SnF2Br2 (Cmmm, No. 65) (+2.4% biaxial strain in the (010) plane, other dimensions held) was studied in LDA (remark: doubtful), where its hole mass (harmonic mean over directions) equals 1.820 m_e.

ordered Ba0.5Ca0.5SnO3 (P4mm, No. 99) was studied in vdW-DF-cx (remark: doubtful), where its hole mass (harmonic mean over directions) equals 1.596 m_e.

Within PBE, Li2Co3TaO8 (R-3m, No. 166) (+1% uniaxial strain along [0001]) is found to have a hole mass (harmonic mean over directions) of 2.467 m_e.

alpha-MoTe2 was studied in GLLB-SC (remark: doubtful), where its hole mass (harmonic mean over directions) equals 0.713 m_e.

Within PBEsol, Al6P5As (P3m1) (at 3 GPa) is found to have a hole mass (harmonic mean over directions) of 0.389 m_e.

TaNbO5 (Pm, No. 6) (-1.6% biaxial strain in the (001) plane) was studied in PBEsol (remark: doubtful), where its hole mass (harmonic mean over directions) equals 2.205 m_e.

Within LDA, ordered Mg0.5Zn0.5F2 (Cmmm, No. 65) is found to have a hole mass (harmonic mean over directions) of 1.984 m_e.

La2PbHfO6 (R-3, No. 148) was studied in PBE, where its hole mass (harmonic mean over directions) equals 0.964 m_e.

Within LDA, Ta2O5 (C2/m, No. 12) (-1.5% biaxial strain in the (001) plane) (remark: doubtful) is found to have a hole mass (harmonic mean over directions) of 1.044 m_e.

Within PBEsol+D3(BJ), ordered Cd0.8Hg0.2Se (I-4m2, No. 119) is found to have a hole mass (harmonic mean over directions) of 0.096 m_e, a shear modulus (Hill average) of 13.33 GPa, a Young's modulus (Hill average) of 37.10 GPa, an elastic constant C11 of 79.68 GPa and an elastic constant C12 of 39.89 GPa.

Within LDA, ordered W0.5Mo0.5SeTe (P3m1, No. 156) (+0.75% biaxial strain in the (0001) plane) is found to have a hole mass (harmonic mean over directions) of 0.975 m_e.

21R-SiC (R3m, No. 160) (-2% biaxial strain in the (0001) plane) was studied in PBEsol, where its hole mass (harmonic mean over directions) equals 0.737 m_e, its energy relative to the unstrained cell equals 16.20 meV/atom and its mean in-plane stress, positive in tension equals -12.93 GPa. Experimentally, unstrained SiC (6H, P63mc) has a hole mass of 1 m_e (single overall value).

Cs2PbSnCl6 (P4/mmm) (+2.25% shear strain between [110] and [001]) was studied in vdW-DF-cx, where its hole mass (harmonic mean over directions) equals 0.155 m_e.

Within r²SCAN, HgBe5Te6 (Cm) is found to have a hole mass (harmonic mean over directions) of 0.300 m_e.

A sheet of MoO3 (+2.25% biaxial strain in its plane) was studied in GLLB-SC, where its hole mass (harmonic mean over directions) equals 1.407 m_e.

Within PBE, Rb2MoO4 (C2/m) is found to have a hole mass (harmonic mean over directions) of 4.182 m_e.

Within mBJ, CdHg2Se3 (Imm2, No. 44) is found to have a hole mass (harmonic mean over directions) of 0.181 m_e.

Within LDA, a freestanding sheet of MoSeTe is found to have a hole mass (harmonic mean over directions) of 0.644 m_e.

Sc2LuAlO6 (P-6m2, No. 187) (at 1.5 GPa) was studied in LAK, where its hole mass (harmonic mean over directions) equals 1.238 m_e.

Within PBEsol, Sc3AlO6 (Pm, No. 6) (remark: doubtful) is found to have a hole mass (harmonic mean over directions) of 1.141 m_e.

KGaF4 (I4/mcm, No. 140) was studied in PBE (remark: doubtful), where its hole mass (harmonic mean over directions) equals 6.346 m_e.

Within PBEsol, Ca2TiSnO6 (P4/mmm, No. 123) is found to have a hole mass (harmonic mean over directions) of 1.159 m_e.

Within PBE, Na2PtO2 (Immm, No. 71) (-1.2% biaxial strain in the (001) plane) is found to have a hole mass (harmonic mean over directions) of 2.315 m_e, an energy relative to the unstrained cell of 2.300 meV/atom and a mean in-plane stress, positive in tension of -2.005 GPa.

Within PBEsol+D3, orthorhombic MgGeN2 (Pna21) (-1.5% biaxial strain in the (001) plane) is found to have a hole mass (harmonic mean over directions) of 0.612 m_e, an energy relative to the unstrained cell of 5.495 meV/atom and a mean in-plane stress, positive in tension of -5.040 GPa.

Within GFN1-xTB (tight binding), W2Mo2Se7Te (P3m1) (+3% biaxial strain in the (0001) plane) is found to have a hole mass (harmonic mean over directions) of 0.568 m_e, an energy relative to the unstrained cell of 17.46 meV/atom and a mean in-plane stress, positive in tension of 4.604 GPa.

Within LDA, HfGeSi4N8 (R3m, No. 160) is found to have a hole mass (harmonic mean over directions) of 0.702 m_e.

CsRbTeI6 (F-43m, No. 216) (+4.5% uniaxial strain along [001]) was studied in PBE (remark: doubtful), where its hole mass (harmonic mean over directions) equals 0.891 m_e.

Within LDA, a sheet of Ga2SeS is found to have a hole mass (harmonic mean over directions) of 3.817 m_e.

Within RPBE, ordered Sn1.5GeSi0.5N4 (Pm, No. 6) (+1.5% uniaxial strain along [100], other dimensions held) (remark: doubtful) is found to have a hole mass (harmonic mean over directions) of 1.886 m_e.

Ge2SeTe (P3m1) (+1.5% uniaxial strain along [11-20], other dimensions held) was studied in PBEsol, where its hole mass (harmonic mean over directions) equals 0.096 m_e, its energy relative to the unstrained cell equals 1.628 meV/atom and its uniaxial stress, positive in tension equals 1.616 GPa.

Within PBE+D3(BJ), ordered WS0.75Se1.25 (P3m1, No. 156) (+2% biaxial strain in the (0001) plane) is found to have a hole mass (harmonic mean over directions) of 0.807 m_e, an energy relative to the unstrained cell of 11.45 meV/atom and a mean in-plane stress, positive in tension of 4.790 GPa.

TiRuTe (F-43m, No. 216) (+3% biaxial strain in the (111) plane) was studied in r²SCAN, where its hole mass (harmonic mean over directions) equals 0.513 m_e, its energy relative to the unstrained cell equals 22.85 meV/atom and its mean in-plane stress, positive in tension equals 6.371 GPa.